[r²SCAN] Ta₂CSe (No. 156): shear modulus = 52 GPa, E-modulus = 126 GPa
[r²SCAN] Ni₈PdPt₃Ir₄O₃₂ (No. 47): shear modulus = 79 GPa, E-modulus = 207 GPa
[r²SCAN] Mn₂Fe₂GeAs (No. 51): shear modulus = 51 GPa, E-modulus = 132 GPa
[r²SCAN] SrZr₂N₃ (No. 194): shear modulus = 106 GPa, E-modulus = 266 GPa
[PBEsol] rock-salt ThGe: shear modulus = 45 GPa, E-modulus = 116 GPa
[r²SCAN] La₂ThTa₂N₆ (No. 139): shear modulus = 85 GPa, E-modulus = 224 GPa
[r2SCAN+rVV10] CsBa₆HfRu₄O₁₈ (No. 156): shear modulus = 56 GPa, E-modulus = 142 GPa
[r²SCAN] L12 Ni₃Sn (No. 221): shear modulus = 86 GPa, E-modulus = 223 GPa
[r2SCAN+D4] LaSiC₆ (No. 191): shear modulus = 76 GPa, E-modulus = 191 GPa
[PBEsol] Ti₅CuSb₃ (No. 193): shear modulus = 79 GPa, E-modulus = 199 GPa
[r2SCAN+rVV10] Bi₄Se₅S (No. 12): shear modulus = 20 GPa, E-modulus = 51 GPa
[LDA] Zr₅Mo₂Ge₂C₆ (No. 194): shear modulus = 122 GPa, E-modulus = 310 GPa
[PBEsol] Ca₃Sc₄O₉ (No. 12): shear modulus = 80 GPa, E-modulus = 204 GPa
[r²SCAN] Y₄Zr₅W₂C₈ (No. 10): shear modulus = 99 GPa, E-modulus = 241 GPa
[r2SCAN+rVV10] Mg₅Al₂Te₄Se₄ (No. 119): shear modulus = 15 GPa, E-modulus = 40 GPa
[r²SCAN] Ni₇Ga₄Si₃ (No. 146): shear modulus = 44 GPa, E-modulus = 123 GPa